| compound | symmetry | case | theory | calculated highest occupied to lowest unoccupied eigenvalue gap [eV] |
|---|---|---|---|---|
| As1 Ga6 N4 P1 | No. 156 | neutral V_{N} defect (site 2 of 4), 36-site supercell | LDA | 0.000 |